DFT-r2SCAN gives BAs (F-43m, cubic) (relaxed [100] tensile loading at a fixed hydrostatic pressure of 8 GPa, with the pressurized crystal as the stress and strain reference) a B-As bond length (most elongated bond of this type) under a tensile strain of 12.5% of 2.101 angstrom, a B-As bond length (most elongated bond of this type) under a tensile strain of 15% of 2.118 angstrom, a B-As bond length (most elongated bond of this type) under a tensile strain of 17.5% of 2.135 angstrom, a B-As bond length (most elongated bond of this type) under a tensile strain of 20% of 2.154 angstrom, a B-As bond length (most elongated bond of this type) under a tensile strain of 22.5% of 2.172 angstrom and a B-As bond length (most elongated bond of this type) under a tensile strain of 25% of 2.192 angstrom.